Q: What does RPBE on r²SCAN geometries give for vacancy-mediated zinc diffusion in TiSi (titanium monosilicide) (#62) (Si-site substitution plus Si vacancy, b < c < a cell convention) (remark: not checked against measurements)?
A: The impurity–vacancy binding energy (positive if attractive) is -0.04 eV.

Q: What does CCSD(T)//ωB97X-D3(BJ) give for the gas-phase dissociative electron attachment e⁻ + Ge(vinyl)3 → Ge(vinyl)2 + C2H3⁻ (remark: not checked against measurements)?
A: The minimum energy thermochemically required for the reaction at 0 K is 1.67 eV.